Computed values

formula & system & method & remark & ΔG‡ at 25 °C (maximum rise in G from the reactants or any prior minimum) [kJ/mol] & log10(k$_{Eyring}$/s⁻¹) per bond at 25 °C with 1 mol/L etchant \\
\hline
the aqueous cleavage of the Hf-O bond of Hf(OH)3-OHf(OH)3 (a cluster model of HfO2) by OH⁻ & no further explicit waters, etchant at 1 mol/L, hydrolysis & LC-ωPBE-D3(BJ)/SMD//B3LYP-D4 & this method missed its lab check; the metal has fewer neighbors than in many solids, so may react far more easily than its film; the metal may hold too few waters; with so few waters the separated reactants lie too high, so the etchant seems too reactive; ωB97M-V's barriers on metals are below measured ones; forms with a further bridge, which can be much lower, were left out & 100.2 & -4.8 \\